Calculated properties

monoclinic AlCo (C2/m, monoclinic), spins ferromagnetic / GGA-PBE / average volume per atom: 12 Å^3/atom
3R-MoSSe (R3m) / GFN1-xTB (tight binding) (remark: doubtful: it relaxed to a cell whose proportions differ from the given one's by over 8%) / average volume per atom: 19 Å^3/atom
orthorhombic CdGeCS (Pmm2, orthorhombic) / GGA-PBEsol / average volume per atom: 18 Å^3/atom
gamma-TiH (P4_2/mmc, tetragonal), +3% biaxial strain in the (001) plane / GGA-PBE / average volume per atom: 10 Å^3/atom